Computed values

r2SCAN+rVV10 shifted to the HSE06 gap run on K3LiNp2Te6 (C2/m) finished: static index of refraction (electronic only) = 2.55, electronic part of the relative permittivity (ε_el) = 6.50, n at 589 nm = 3.02, long-wavelength refractive-index anisotropy = 0.261, Δn(589 nm) = 0.567, direct optical absorption onset E_onset at 1 μm⁻¹ = 1.71 eV
r2SCAN shifted to the HSE06 gap run on BiLuCa2O6 (P21/c, monoclinic) finished: static index of refraction (electronic only) = 2.01, electronic part of the relative permittivity (ε_el) = 4.05, n at 589 nm = 2.07, long-wavelength refractive-index anisotropy = 0.018, Δn(589 nm) = 0.019, constringence = 22
r2SCAN shifted to the HSE06 gap run on Pu2CeO6 (P-3m1, trigonal) finished: static index of refraction (electronic only) = 2.42, electronic part of the relative permittivity (ε_el) = 5.84, n at 589 nm = 2.63, long-wavelength refractive-index anisotropy = 0.055, Δn(589 nm) = 0.029, direct optical absorption onset E_onset at 1 μm⁻¹ = 2.53 eV
r2SCAN+rVV10 shifted to the HSE06 gap run on UPdCl6 (C2/m, monoclinic) finished: static index of refraction (electronic only) = 2.43, electronic part of the relative permittivity (ε_el) = 5.93, n at 589 nm = 2.40, long-wavelength refractive-index anisotropy = 0.716, Δn(589 nm) = 3.983, direct optical absorption onset E_onset at 1 μm⁻¹ = 1.82 eV
r2SCAN+rVV10 shifted to the HSE06 gap run on AlAgFr2I6 (Fm-3m, cubic) finished: static index of refraction (electronic only) = 2.25, electronic part of the relative permittivity (ε_el) = 5.06, n at 589 nm = 2.28, direct optical absorption onset E_onset at 1 μm⁻¹ = 1.25 eV, computed optical absorption onset relative to E_g = 0.44 eV, direct optical absorption onset E_onset at 10 μm⁻¹ = 4.12 eV
r2SCAN+U shifted to the HSE06 gap run on MoSrF7 (P21, monoclinic) finished: static index of refraction (electronic only) = 1.67, electronic part of the relative permittivity (ε_el) = 2.80, n at 589 nm = 1.71, long-wavelength refractive-index anisotropy = 0.029, Δn(589 nm) = 0.032, direct optical absorption onset E_onset at 1 μm⁻¹ = 2.27 eV
r2SCAN shifted to the HSE06 gap run on MoGdO5 (P21/c, monoclinic) finished: static index of refraction (electronic only) = 2.00, electronic part of the relative permittivity (ε_el) = 3.99, n at 589 nm = 2.05, long-wavelength refractive-index anisotropy = 0.021, Δn(589 nm) = 0.026, constringence = 28
r2SCAN shifted to the HSE06 gap run on bismuth sesquioxide (Fdd2, orthorhombic) finished: static index of refraction (electronic only) = 2.42, electronic part of the relative permittivity (ε_el) = 5.85, n at 589 nm = 2.57, long-wavelength refractive-index anisotropy = 0.153, Δn(589 nm) = 0.215, constringence = 12; vs measured: Bi2O3 (α, P21/c): refractive index 2.43 (at 589 nm)
r2SCAN+U shifted to the HSE06 gap run on VIn3F6 (Pnnm, orthorhombic) finished: static index of refraction (electronic only) = 2.20, electronic part of the relative permittivity (ε_el) = 4.85, n at 589 nm = 2.56, long-wavelength refractive-index anisotropy = 0.778, Δn(589 nm) = 1.376, direct optical absorption onset E_onset at 1 μm⁻¹ = 2.57 eV
r2SCAN+rVV10 shifted to the HSE06 gap run on CuOF2 (C2/m, monoclinic) finished: static index of refraction (electronic only) = 1.54, electronic part of the relative permittivity (ε_el) = 2.37, n at 589 nm = 1.56, long-wavelength refractive-index anisotropy = 0.167, Δn(589 nm) = 0.176, constringence = 39
r2SCAN shifted to the HSE06 gap run on andalusite-type Al2GeO5 finished: static index of refraction (electronic only) = 1.65, electronic part of the relative permittivity (ε_el) = 2.74, n at 589 nm = 1.67, long-wavelength refractive-index anisotropy = 0.011, Δn(589 nm) = 0.012, constringence = 68
r2SCAN+rVV10 shifted to the HSE06 gap run on CH3KN2O (Pbca, orthorhombic) finished: static index of refraction (electronic only) = 1.62, electronic part of the relative permittivity (ε_el) = 2.61, n at 589 nm = 1.63, long-wavelength refractive-index anisotropy = 0.074, Δn(589 nm) = 0.080, constringence = 49
r2SCAN+rVV10 shifted to the HSE06 gap run on Ba2Sb2S5 (Ima2) finished: static index of refraction (electronic only) = 2.74, electronic part of the relative permittivity (ε_el) = 7.51, n at 589 nm = 3.28, long-wavelength refractive-index anisotropy = 0.130, Δn(589 nm) = 0.235, direct optical absorption onset E_onset at 1 μm⁻¹ = 1.59 eV
r2SCAN+rVV10 shifted to the HSE06 gap run on Na2N8H27P3 (P21/m, monoclinic) finished: static index of refraction (electronic only) = 1.75, electronic part of the relative permittivity (ε_el) = 3.05, n at 589 nm = 1.81, long-wavelength refractive-index anisotropy = 0.170, Δn(589 nm) = 0.226, constringence = 16
r2SCAN+rVV10 shifted to the HSE06 gap run on ordered BaSe0.5S0.5 (Pmmn, orthorhombic) finished: static index of refraction (electronic only) = 2.15, electronic part of the relative permittivity (ε_el) = 4.62, n at 589 nm = 2.26, long-wavelength refractive-index anisotropy = 0.001, Δn(589 nm) = 0.001, constringence = 12
r2SCAN shifted to the HSE06 gap run on Ti3CuLa2O10 (I-4m2, tetragonal) finished: static index of refraction (electronic only) = 2.16, electronic part of the relative permittivity (ε_el) = 4.66, n at 589 nm = 2.22, long-wavelength refractive-index anisotropy = 0.016, Δn(589 nm) = 0.027, constringence = 26